Calculated properties

Q: What does r²SCAN+SOC give for Ta3W (0001) (space group R-3m) (4.7 Å slab)?
A: The near-Fermi-level density of states (DOS, window half-width ≈ 0.2 eV) is 1.102 states/eV per atom.

Q: What does GGA-PBEsol give for Nb6MoRu (100) (space group I4/mmm) (11.3 Å slab)?
A: The near-Fermi-level density of states (DOS, window half-width ≈ 0.2 eV) is 0.899 states/eV per atom.

Q: What does GGA-PBEsol give for a slab model of the (001) surface of MgCu4P2 (around 9 Å in thickness, indices relative to the ordered structure's axes, outermost Mg exchanged for Hg)?
A: The work function is 4.75 eV.

Task: estimate the GGA-PBEsol result for ZrTa2WC4 (space group I-4m2).
Answer: softest optical mode frequency at q = 0 (negative if unstable) 112.8 cm⁻¹